Simulation summary

formula & symmetry & functional & result \\
\hline
Ca8AgSn2 intermetallic & C2/m, #12 & r²SCAN & elastic constant (C11) 41.5 GPa; elastic constant (C12) 22.1 GPa; elastic constant (C13) 14.2 GPa; elastic constant (C22) 57.6 GPa; elastic constant (C23) 22.1 GPa; elastic constant (C33) 42.3 GPa \\
Li5AgCl6 (lithium silver chloride) & C2/m, #12 & r²SCAN & mean electron effective mass 0.61 m_e \\
Fr3Bi2Cl9 (francium bismuth chloride) & P-3m1, #164 & r2SCAN+rVV10 shifted to the HSE06 gap & refractive index at 589 nm (across c) 1.99; refractive index at 589 nm (along c) 2.00 \\
CaMgAgGa intermetallic & F-43m, #216 & r²SCAN & colour CIELAB (L*) 88; colour CIELAB (a*) -3; colour CIELAB (b*) 7; colour CIELAB (C*) 8 \\
MoSe4Te4W3 & P-6m2, #187 & r2SCAN+rVV10 & mean Bader basin volume (W) 15.8 Å³; mean Bader basin volume (Mo) 14.4 Å³; mean Bader basin volume (Te) 28.5 Å³; mean Bader basin volume (Se) 25.2 Å³ \\
CaPtZn intermetallic & P6_3/mmc, #194 & r²SCAN & resistivity times mean free path along worst axis 20.6 ×10⁻¹⁶ Ω m² \\
Ca4Bi2O (calcium bismuth oxide) & I4/mmm, #139 & r2SCAN shifted to the HSE06 gap + spin-orbit coupling & refractive index at 589 nm (across c) 3.41; refractive index at 589 nm (along c) 3.56 \\
HfCuGaAl intermetallic & Pmmm, #47 & r²SCAN & states at Fermi level with spin-orbit coupling 0.30 per eV per atom \\